Calculated properties

1. ScCo2AlGa in Cmme, 2 + 2 superlattice: DFT (PBEsol) calculated band gap 0.00 eV
2. CsKV2N4 in F-43m: DD-RSH-CAM calculated band gap 1.23 eV
3. tantalum telluride Ta3Te in Pm-3n: HSE06 hybrid DFT calculated band gap 0.00 eV
4. Mn2CoSn intermetallic in F-43m: PBEsol+DMFT calculated band gap 0.00 eV